First-principles data

r2SCAN meta-GGA gives PbMg$_{3}$C$_{4}$O$_{12}$ (#155) a mean Bader basin volume (Pb) of 19.4 Å³, a mean Bader basin volume (Mg) of 4.8 Å³, a mean Bader basin volume (C) of 2.9 Å³ and a mean Bader basin volume (O) of 13.8 Å³. r2SCAN meta-GGA predicts that Ca2Ni12P7 (P-6) has a mean Bader basin volume (Ca) of 11.5 Å³, a mean Bader basin volume (Ni) of 10.8 Å³ and a mean Bader basin volume (P) of 14.9 Å³. r2SCAN meta-GGA predicts that the francium potassium palladium fluoride Fr$_{2}$KPdF$_{6}$ (#139) has a mean Bader basin volume (Fr) of 37.6 Å³, a mean Bader basin volume (K) of 18.0 Å³, a mean Bader basin volume (Pd) of 12.1 Å³ and a mean Bader basin volume (F) of 15.3 Å³. r2SCAN meta-GGA gives RhSrPF (#129) a mean Bader basin volume (Sr) of 17.0 Å³, a mean Bader basin volume (Rh) of 17.5 Å³, a mean Bader basin volume (P) of 21.5 Å³ and a mean Bader basin volume (F) of 14.1 Å³.